Calculated properties

1. alpha-quartz silicon(IV) oxide (space group P3_221), fluorine-for-oxygen substitution paired with a hydrogen interstitial defect, charge -1, spin 1/2, about C1 symmetry, nucleus: F with 1 Si at 1.68 Å, part of the defect, 2.79 Å from the atom with the most spin: HSE06 (remark: this charge is never the stable one) ∫(ρ↑ − ρ↓) dV over the atom's Voronoi cell 0.040 electrons, PAW-sphere p spin population of the atom 0.021 electrons
2. first intermediate in the aqueous cleavage of the Si-O bond of Si(OH)F2-OSiH3 (a cluster model of SiO2) by F⁻, 6 further explicit waters, etchant at 1 mol/L, associative path; at this point: adduct: B3LYP-D4/C-PCM Si–O(leaving group) distance 1.675 angstrom
3. ZrBi (space group Cmcm), r2SCAN structure, axes a < b < c: HSE06 + Boltzmann transport with a constant mean free path (remark: the same calculation in r2SCAN missed its lab check) normal Hall coefficient at 295 K (low field along a, negative for n-type conduction) -0.336 ×10⁻¹⁰ m³/C, ordinary Hall coefficient R0 at 295 K in a weak field parallel to b (negative for electron-like carriers) 6.39 ×10⁻¹⁰ m³/C, RH (ordinary, B → 0, B ∥ c, T = 295 K, negative if electron-like) 9.98 ×10⁻¹⁰ m³/C, direction-averaged initial slope dρ_H/dB of the ordinary Hall resistivity at 295 K (negative if electron-like) 5.34 ×10⁻¹⁰ m³/C
4. interstitial C at the 52.2° Σ75 asymmetric GB in bcc Mo with (3 -4 0)/(2 -11 10) planes, site ranked 3 of 140 from the most stable by a learned potential, 0.67 solute atoms per nm²: PBEsol + Landauer transport (remark: the same calculation in r2SCAN missed its lab check on pure metals' clean boundaries) added area-specific resistance vs. the undoped boundary 0.024 fΩ m², Sharvin-corrected specific resistance 0.930 fΩ m², R̄ (incident from (3 -4 0) grain) 53.4 %, R̄ (incident from (2 -11 10) grain) 52.7 %, specific Landauer conductance (per unit area) 0.5707 ×10¹⁵ S/m²
5. elemental silicon, scandium interstitial defect, in its lowest form at each charge: r²SCAN (remark: the spin is unsure) charge-state +1 relaxation volume, Fermi level pinned to the valence band edge 13.9 Å3, relaxation volume in charge state +1 with the Fermi level at the conduction band minimum 11.1 Å3, change in formation energy per unit tensile biaxial strain in the (001) plane for charge state +1 with the Fermi level at the valence band maximum -107 meV/%, dE_f/dε for uniaxial stress ∥ [110] (ε > 0 in tension, q = +1, EF = E_VBM, min. over orientations) -56 meV/%, max. dE_f/dε over orientations (uniaxial stress ∥ [110], tensile ε > 0, q = +1, EF = E_VBM) -44 meV/%
6. clean Ge-terminated Si(001)-(2×1), reaction SiH4(g) → SiH3* + H* (dissociative adsorption) at the two atoms of one dimer (bare Ge and bare Ge), 2.36 nm² cell: transition-state theory on r2SCAN+rVV10 (remark: this method missed its lab check on barriers) log10(rate/s⁻¹) per free site from the gas at 1 Torr, 400 °C 1.4, log10(rate/s⁻¹) per free site from the gas at 1 Torr, 600 °C 1.9, log10(rate/s⁻¹) per free site from the gas at 1 Torr, 800 °C 2.2, log10(rate/s⁻¹) per free site from the gas at 1 Torr, 1000 °C 2.5, common logarithm of the rate constant in s⁻¹ for the adsorbed reactant to cross the barrier at 400 °C 8.1, common logarithm of the rate constant in s⁻¹ for the adsorbed reactant to cross the barrier at 600 °C 9.0
7. BAs (space group F-43m), Al on B's site at the coherent twin boundary on (111), a rotation twin, charge 0, relative to its site in the bulk: PBEsol on rescaled r2SCAN geometries (VASP) (remark: not checked against measurements) site energy E_site in hexagonal (ABA) stacking at a distance of 1.1 Å from the central plane of the fault in the anion-face direction -0.074 eV, E_site at d = 1.7 Å from the fault center (cation-face side, cubic layer) -0.075 eV
8. step in which adsorbed CHCHCHCHCHO and adsorbed O react to give adsorbed CHCHCHCHCO and adsorbed OH on Co(0001): harmonic transition-state theory on rev-vdW-DF2 (remark: this method missed its lab check on barriers) log10 of the forward rate constant in site⁻¹ s⁻¹ at 200 °C and unit coverages 2.3, log10 of the forward rate constant in site⁻¹ s⁻¹ at 300 °C and unit coverages 4.2, log10 of the forward rate constant in site⁻¹ s⁻¹ at 400 °C and unit coverages 5.6, log10 of the backward rate constant in site⁻¹ s⁻¹ at 300 °C and unit coverages 5.1
9. self-trapped holes (a peroxide at charge +2) in amorphous In-Ga-Zn oxide (In:Ga:Zn = 5:1:6), on atoms within a few Å of an O site at the top of the valence band, originally bonded to Ga at 1.88 Å, Zn at 2.00 Å, In at 2.15 Å, Zn at 2.17 Å, Fermi level at the conduction band minimum, against the perfect film: r²SCAN (remark: a learned potential made the glass; not checked against measurements, and a related check on crystals missed; one site in one model; includes a lasting rearrangement of the glass; the holes would rather be in the valence band) formation energy at charge +2 2.25 eV
10. amorphous In-Ga-Zn oxide (In:Ga:Zn = 2:2:1), In atom (with a share of the trapped electrons; neighbours O at 2.15, 2.19, 2.20 and 2.20 Å; nearest metal Ga at 2.57 Å; 2.91 Å from the defect) at interstitial H (charge -1; as a hydroxyl; nearest metals Ga at 2.3 Å, In at 2.7 Å, Ga at 2.9 Å, In at 2.9 Å and Ga at 2.9 Å): HSE06 on r2SCAN geometries (remark: such values missed their lab check, which had only other elements; a learned potential made the glass; metals trap two of the electrons, and in HSE06 such forms are almost never as stable as charge +1) QCC C_Q for In-115 255 MHz, asymmetry parameter η of the electric field gradient tensor 0.81
11. O vacancy with added H near the amorphous Al2O3/amorphous InGaZn4O7 interface, 0.1 Å into the amorphous Al2O3 from interface 1: HISS (remark: one site in one model; a nearby site is lower; a lower state of another sort isn't counted; a lower structure may be missing; the passivant doesn't stay bonded at the defect; includes a wider rearrangement of the stack; not checked against measurements) E_reaction (passivation, H2 reservoir) at EF = E_midgap of amorphous InGaZn4O7, negative for exothermic -1.03 eV
12. chlorine at the Σ5 (001) twist grain boundary in face-centered cubic copper, one solute atom per 0.64 nm²: RPBE (remark: the same calculation in r2SCAN missed its lab check) impurity segregation energy from substitutional solution in bulk copper, energetically most favourable site (negative if bound) -0.76 eV
13. nitrogen incorporated in place of oxygen in a low-density amorphous InGaZnO4 network (mass density 4.75 g/cm³), at an O site originally bonded to Ga at 1.83 Å, In at 2.10 Å, In at 2.21 Å: DD-PBE0 (remark: a learned potential made the glass; not checked against measurements, and a related check on crystals missed; one site in one model) charge-state transition level (1-/1+) under the CBM 1.80 eV, charge-state transition level (1-/1+) referenced to the VBM 2.32 eV
14. CuAu-I ordered InGaAs2, carbon-for-arsenic substitution, In and Ga in alternate (001) planes (the real alloy is mostly random), charge -1, atom: Ga with 1 C at 2.03 Å and 3 As at 2.54 to 2.57 Å, 2.0 Å from the defect: PBEsol ΔSCF on r2SCAN geometries (remark: such values missed their lab check, which had only other elements; one k-point can split like atoms by about 0.3 eV) ΔBE(Ga 2p) vs. defect-free bulk -0.33 eV
15. pair of neutral As and W atoms in vacuum, lowest electronic state found: scalar-relativistic r2SCAN relative energy E_rel of the second-lowest vs. the lowest electronic configuration found at 1.3 Å 0.12 eV, relative energy E_rel of the second-lowest vs. the lowest electronic configuration found at 1.4 Å 0.74 eV, relative energy E_rel of the second-lowest vs. the lowest electronic configuration found at 1.5 Å 0.98 eV, relative energy E_rel of the second-lowest vs. the lowest electronic configuration found at 1.6 Å 0.81 eV, relative energy E_rel of the second-lowest vs. the lowest electronic configuration found at 1.8 Å 0.75 eV, relative energy E_rel of the second-lowest vs. the lowest electronic configuration found at 2 Å 0.87 eV
16. Si-Co-Si trilayer termination of clean CoSi2(111), etch step HCl(g) → Cl (on 1 Si) + H (on 1 Co and 1 Si) (HCl breaking its H-Cl bond), 1.10 nm² cell: rev-vdW-DF2//r2SCAN+rVV10 (remark: not checked against measurements) adsorption energy before reaction (negative if bound) -0.21 eV, energy change from the separated reactants to the product -1.38 eV
17. TaRh2 (space group Pnma), r2SCAN structure, axes b < a < c: PBEsol + Boltzmann transport with a constant relaxation time (remark: the same calculation in r2SCAN missed its lab check on Hall coefficients for a constant mean free path) normal Hall coefficient at 295 K (low field along a, negative for n-type conduction) 6.81 ×10⁻¹⁰ m³/C, ordinary Hall coefficient R0 at 295 K in a weak field parallel to b (negative for electron-like carriers) 11.1 ×10⁻¹⁰ m³/C, RH (ordinary, B → 0, B ∥ c, T = 295 K, negative if electron-like) 16.3 ×10⁻¹⁰ m³/C, direction-averaged initial slope dρ_H/dB of the ordinary Hall resistivity at 295 K (negative if electron-like) 11.4 ×10⁻¹⁰ m³/C
18. zinc-blende GaAs (space group F-43m), Ba on Ga's site, charge -1, Ba relaxed off the site, no free-carrier scattering, 1e20 defects/cm³: HSE06 (partly with r2SCAN force constants) + T-matrix and Boltzmann transport (remark: the same calculation in r2SCAN missed its lab check on dopants that give free carriers; the defect's scattering is probably a little low; from a small supercell, whose images affect the defect strongly; rough, as an atom is too loosely held to be harmonic) κph at T = 200 K 18.8 W/(m K), κph at T = 400 K 12.7 W/(m K), κph at T = 600 K 9.67 W/(m K)
19. polar orthorhombic (Pca21) ZrO2 with Ga on 6.25% of the cation sites and Nb on 6.25% of the cation sites, stress-free, one quasi-random Zr28Ga2Nb2O64 cell: r2SCAN+rVV10 average low-frequency dielectric constant at constant strain 26.5, εa at fixed strain (static, long axis) 21.2, low-frequency dielectric constant along [010], clamped cell 28.7, static dielectric constant along the polar c axis at fixed strain 29.7
20. CHOH(ads) → HCO(ads) + H(ads) on the Ir(211) surface: rev-vdW-DF2 (remark: this method missed its lab check) reaction barrier measured from the adsorbed reactant 0.68 eV
21. SiFI2(ads) → SiI2(ads) + F(ads) on hexagonal MoSi2(10-11) (Si termination): harmonic transition-state theory on r2SCAN+rVV10//rev-vdW-DF2 (remark: the same calculation in rev-vdW-DF2 missed its lab check on barriers; an adsorbate has partly split) log10(kf/s⁻¹) at 200 °C 4.3, log10(kf/s⁻¹) at 300 °C 5.7, log10(kf/s⁻¹) at 400 °C 6.7
22. N migration (inward) at IrSi(011) (Si termination), axes b < a < c, 1.3 N atoms/nm², from its most stable site up to 2.15 Å deep to that 2.15 to 4.3 Å deep: rev-vdW-DF2 (remark: not checked against measurements; a whole plane shifted sideways, so it may depend on the slab's size) overall barrier height excluding zero-point energy 1.10 eV, ZPE(TS) − ZPE(IS) -0.03 eV, kinetic prefactor (300 °C) 9e+12 s⁻¹
23. FeH2(CO)⁻ + CO⁺ ion-pair channel of gas-phase FeH2(CO)2 under electron impact: ωB97M-V//ωB97X-D3(BJ) (remark: not checked against measurements) thermochemical onset at 0 K 13.77 eV
24. trisilicon tetranitride, recoil event initiated on the silicon sublattice, β-Si3N4 structure, bonded to 4 N, 182-atom cell at 0 K, kicked along [0.18 -0.36 0.18 -1], 49° from pointing at a bonded neighbour, on a line that passes 0.8 Å from the Si atom 4.1 Å ahead: r2SCAN molecular dynamics maximum displacement of the primary knock-on atom after a recoil of 35.7 eV 2.97 angstrom, maximum displacement of the primary knock-on atom after a recoil of 42.8 eV 3.13 angstrom, maximum displacement of the primary knock-on atom after a recoil of 51.4 eV 3.28 angstrom, maximum displacement of the primary knock-on atom after a recoil of 61.6 eV 3.55 angstrom, maximum displacement of the primary knock-on atom after a recoil of 67.5 eV 4.55 angstrom, maximum displacement of the primary knock-on atom after a recoil of 74 eV 5.16 angstrom